Simulation summary

PET-OMat-S (machine-learned potential) predicts that trigonal NbVCSn [P3m1, #156] (at p = 12 GPa) has a volume of 16.0 Å³ per atom.
PBE0@PBE gives a 2D sheet of CdTeMoO6 (ΔL/L_0 = +3% along the in-plane direction orthogonal to a shortest lattice vector, other dimensions clamped) a computed band gap of 5.43 eV.
DFT (PBEsol) predicts that HfMoN2 [P-3m1] has a calculated density of 11.77 g/cm³, an average nearest-neighbor distance ⟨d_NN⟩ of 2.206 Å, a cell parameter a of 2.925 Å, a lattice constant c of 5.757 Å and a ⟨d⟩ from the Hf site to its 6 NNs of 2.245 Å.
WC gives L10 NiFe (-1.5% equibiaxial strain in (100)) a magnetization M of 1.54 μ_B/atom. As measured, unstrained Fe0.5Ni0.5 (alloy, Fm-3m) has a saturation moment per atom of 1.56 μB (single crystal, 300 K, disordered, volume magnetization).
DFT (PBE) gives tetragonal MgHg2ZnSe4 [P-4m2, #115] (remark: doubtful: it includes the strain energy of another functional's geometry) an energy relative to the Pmm2 ordering of -0.080 meV per atom.
revTPSS predicts that tetragonal CuNi2AgAl4 [P4/mmm, #123] (remark: doubtful: it includes the strain energy of another functional's geometry) has a ΔH_f of -0.35 eV/atom.
DFT (r2SCAN) gives B2 IrAl [Pm-3m, #221] (at p = 7.5 GPa) a cell parameter a of 2.966 Å, a calculated density of 13.95 g/cm³, an average nearest-neighbor distance ⟨d_NN⟩ of 2.569 Å, a min. Al–1NN distance of 2.569 Å, a distance from Al to its farthest first-shell neighbor of 2.569 Å and a volumetric change of -2.740 %. In experiments on IrAl (B2, Pm-3m) at ambient pressure, a = 2.977 Å. In experiments on IrAl (Pm-3m) at ambient pressure, the density is 13.709 g/cm³ (X-ray).
PET-OMAD-S (machine-learned potential) predicts that rhombohedral Sn3Ge7 [R3m, #160] has a ΔH_f of 0.05 eV/atom.
SevenNet-0 (machine-learned potential) gives rhombohedral Nb7Pt6 [R-3m, #166] an elastic stiffness c44 of 7.11 GPa and a ν (Hill average) of 0.443.
DFT (PBE) predicts that monoclinic ScBN2 [Cm, #8] (remark: without LO-TO splitting) has a maximum zone-center phonon frequency (no LO-TO splitting) of 1720 cm-1.
PET-OMat-S (machine-learned potential) gives rhombohedral NiRuAl5 [R3m, #160] a volume of 14.7 Å³ per atom.
DFT (PBEsol) predicts that pyrochlore Cd2Sb2O7 (remark: doubtful) has a ΔH_f of -1.37 eV/atom.
PBEsol+D3(BJ)-ATM predicts that NbPtSSe3 [P3m1] has a ΔH_f of -0.64 eV/atom.
DFT (PBEsol) predicts that eta-Fe2C (spin polarization neglected) has a volume of 8.8 Å³ per atom.
DFT (r2SCAN) gives cubic LiCuTi4S8 [F-43m, #216] (+1% uniaxial strain parallel to [111]) (remark: doubtful) a density of states N(E) averaged over approximately E_F ± 0.4 eV of 0.477 states/eV per atom.
DFT (PBEsol) gives a sheet of MgB2H8 (remark: without LO-TO splitting) a maximum zone-center phonon frequency (no LO-TO splitting) of 2573 cm-1.
DFT (PBEsol) gives AuCrSe2 [P-3m1] a density of states N(E) averaged over approximately E_F ± 0.2 eV of 0.260 states/eV per atom, a mean Fermi speed of 3.810 10⁵ m/s, a spin polarisation in the vicinity of the Fermi level of 40.15 % and a maximum local spin moment of 2.926 μ_B.
SCAN gives rhombohedral AgBiS2 [R-3m, #166] (remark: doubtful: it includes the strain energy of another functional's geometry) a ΔH_f of -0.23 eV/atom. In experiments on AgBiS2 (phase not stated), the formation enthalpy is -0.3073 eV/atom (298 K, EMF).
DFT (PBE) gives trigonal CaV2As2 [P-3m1, #164] (+1.5% equibiaxial strain in (0001)) a perpendicular strain ε_⊥ along the (0001) normal of -0.919 %.
PET-MAD-S 1.6 (machine-learned potential) predicts that a 2D sheet of MoWTe4 (strained +0.75% along both in-plane axes) has an energy relative to the unstrained structure of 1.275 meV per atom and a mean in-plane 2D stress (positive = tensile) of 0.734 N/m.
DFT (PBE) gives tetragonal Tm4Mn3Al16 [P4/mmm, #123] a cell parameter a of 6.048 Å and a lattice constant c of 11.26 Å.
DFT (LDA) predicts that tetragonal PbTiO3 [P4mm] has a min. optical phonon freq. at Γ (imag. as negative) of 79.67 cm-1.
MACE-MPA-0 (machine-learned potential) predicts that rhombohedral LaLuAl2O6 [R32, #155] (+1.2% equibiaxial strain in (0001)) has a volume of 10.8 Å³ per atom.
DFT (PBEsol) gives a sheet of CdZnBr4 (on the lattice of CdZnCl4) a valence band maximum below the vacuum level of 6.64 eV.